First-principles data

Crystal & Symmetry & Case & Method & Result \\
\hline
ScHfRuCo & F-43m & (110) surface, 8.9 Å film & r2SCAN+rVV10 & calculated electronic band gap 0.0 eV \\
rhombohedral cadmium dibromide & R-3m & atomically thin sheet, 1-layer-thick film & DFT-LDA & cleaving energy 0.2 J/m2 \\
orthorhombic CuS$_{3}$ScSn & Cmc2$_{1}$ & - & WC & average electron effective mass 0.73 m0 \\
tetragonal CoNi$_{2}$Pd & P4/mmm & (110)-oriented surface, t$_{film}$ = 3.6 Å & r2SCAN meta-GGA & specific surface energy 2.1 J/m2 \\